- ordered Si0.25Ge1.75Mo (space group Pm, #6), Al(Ge) center (site 6 of 7), 7.14% Al substitution: GGA-PBEsol unit cell dimension a 6.264 Å, unit-cell parameter b 3.417 Å, cell parameter along the c axis 8.570 Å, average nearest-neighbor distance at the 8-coordinate dopant site 2.605 Å, ΔV/V (per-atom volumes) 0.001 %